{"formula": "w-AlN:Sc with Sc at 33.3% of cation sites", "case": "(0001) film at -3% biaxial strain, one quasi-random Al32Sc16N48 cell, single domain", "xc": "DFT-r2SCAN", "remark": "not checked against measurements", "piezoelectric constant d33,f of a clamped film (along its normal) [pm/V]": 4.77}
{"formula": "Ga-doped polar orthorhombic Hf0.5Zr0.5O2 (Pca2₁) with Ga on 6.25% of cation sites and charge-compensating vacancies on 1.56% of O sites", "case": "(111) film at -1% biaxial strain, one quasi-random Hf15Zr15Ga2O63 cell, single domain, axis 1 the long one and 3 along the polarization as counted from fluorite", "xc": "DFT (LDA)", "remark": "not checked against measurements", "piezoelectric constant d33,f of a clamped film (along its normal) [pm/V]": -4.70}
{"formula": "polar orthorhombic (Pca21) ZrO2 with Ga on 6.25% of the cation sites and compensating vacancies on 1.56% of the O sites", "case": "(001) film at -3% biaxial strain, one quasi-random Zr30Ga2O63 cell, single domain, axis 1 the long one and 3 along the polarization as counted from fluorite", "xc": "DFT (LDA)", "remark": "not checked against measurements; functionals disagree widely", "piezoelectric constant d33,f of a clamped film (along its normal) [pm/V]": -0.74}
{"formula": "wz-GaN:Sr,Hf with 25% Sr and 25% Hf as percentages of all cation sites", "case": "stress-free, one quasi-random Ga24Sr12Hf12N48 cell, single domain", "xc": "DFT (LDA)", "remark": "the same calculation in r2SCAN+rVV10 missed its lab check", "piezoelectric constant d33,f of a clamped film (along c) [pm/V]": 11.75}
{"formula": "wurtzite AlN with O on 6.25% of the anion sites and compensating vacancies on 2.08% of the cation sites", "case": "(0001) film at +1% biaxial strain, Al47N45O3 cell, single domain", "xc": "r²SCAN+rVV10", "remark": "this method missed its lab check", "piezoelectric constant d33,f of a clamped film (along its normal) [pm/V]": 4.95}
{"formula": "w-GaN:Sc with Sc at 50% of cation sites", "case": "(0001) film at 0% biaxial strain, one quasi-random Ga24Sc24N48 cell, single domain", "xc": "DFT-r2SCAN", "remark": "the same calculation in r2SCAN+rVV10 missed its lab check", "piezoelectric constant d33,f of a clamped film (along its normal) [pm/V]": 16.06}
{"formula": "polar orthorhombic (Pca21) HfO2 with Sc on 12.5% of the cation sites and compensating vacancies on 3.12% of the O sites", "case": "(001) film at -2% biaxial strain, one quasi-random Hf28Sc4O62 cell, single domain, axis 1 the long one and 3 along the polarization as counted from fluorite", "xc": "r²SCAN+rVV10", "remark": "not checked against measurements", "piezoelectric constant d33,f of a clamped film (along its normal) [pm/V]": -1.34}
{"formula": "Ce-doped polar orthorhombic HfO2 (Pca2₁) with Ce on 6.25% of cation sites", "case": "(001) film at -2% biaxial strain, one quasi-random Hf30Ce2O64 cell, single domain, axis 1 the long one and 3 along the polarization as counted from fluorite", "xc": "DFT-r2SCAN", "remark": "not checked against measurements", "piezoelectric constant d33,f of a clamped film (along its normal) [pm/V]": -1.72}
{"formula": "Ce-doped polar orthorhombic ZrO2 (Pca2₁) with Ce on 6.25% of cation sites", "case": "(111) film at +3% biaxial strain, one quasi-random Zr30Ce2O64 cell, single domain, axis 1 the long one and 3 along the polarization as counted from fluorite", "xc": "DFT (LDA)", "remark": "not checked against measurements", "piezoelectric constant d33,f of a clamped film (along its normal) [pm/V]": 2.93}
{"formula": "Al-doped polar orthorhombic Hf0.5Zr0.5O2 (Pca2₁) with Al on 6.25% of cation sites and charge-compensating vacancies on 1.56% of O sites", "case": "(001) film at -1% biaxial strain, one quasi-random Hf15Zr15Al2O63 cell, single domain, axis 1 the long one and 3 along the polarization as counted from fluorite", "xc": "r²SCAN+rVV10", "remark": "not checked against measurements", "piezoelectric constant d33,f of a clamped film (along its normal) [pm/V]": -3.10}
{"formula": "Mg-doped polar orthorhombic Hf0.5Zr0.5O2 (Pca2₁) with Mg on 3.12% of cation sites and charge-compensating vacancies on 1.56% of O sites", "case": "(111) film at -2% biaxial strain, one quasi-random Zr16Hf15MgO63 cell, single domain, axis 1 the long one and 3 along the polarization as counted from fluorite", "xc": "r²SCAN+rVV10", "remark": "not checked against measurements", "piezoelectric constant d33,f of a clamped film (along its normal) [pm/V]": -3.20}
{"formula": "wurtzite Al0.67Sc0.33N with B on 16.7% of the cation sites", "case": "(0001) film at +2% biaxial strain, one quasi-random Al24Sc16B8N48 cell, single domain", "xc": "DFT (LDA)", "remark": "the same calculation in r2SCAN+rVV10 missed its lab check", "piezoelectric constant d33,f of a clamped film (along its normal) [pm/V]": 20.22}
{"formula": "wurtzite-structure AlN", "case": "(0001) film at +2% biaxial strain, single domain", "xc": "r²SCAN+rVV10", "remark": "not checked against measurements", "piezoelectric constant d33,f of a clamped film (along its normal) [pm/V]": 5.85}
{"formula": "polar orthorhombic (Pca21) Hf0.5Zr0.5O2 with Sr on 6.25% of the cation sites and compensating vacancies on 3.12% of the O sites", "case": "(111) film at -2% biaxial strain, one quasi-random Hf15Zr15Sr2O62 cell, single domain, axis 1 the long one and 3 along the polarization as counted from fluorite", "xc": "DFT-PBEsol", "remark": "not checked against measurements", "piezoelectric constant d33,f of a clamped film (along its normal) [pm/V]": -5.68}
{"formula": "wurtzite Al0.67Sc0.33N with Y on 8.33% of the cation sites", "case": "(0001) film at -3% biaxial strain, one quasi-random Al28Sc16Y4N48 cell, single domain", "xc": "DFT-PBEsol", "remark": "the same calculation in r2SCAN+rVV10 missed its lab check", "piezoelectric constant d33,f of a clamped film (along its normal) [pm/V]": 7.88}
{"formula": "Si-doped polar orthorhombic ZrO2 (Pca2₁) with Si on 6.25% of cation sites", "case": "stress-free, one quasi-random Zr30Si2O64 cell, single domain, axis 1 the long one and 3 along the polarization as counted from fluorite", "xc": "DFT-PBEsol", "remark": "not checked against measurements", "piezoelectric constant d33,f of a clamped film (along c) [pm/V]": -4.53}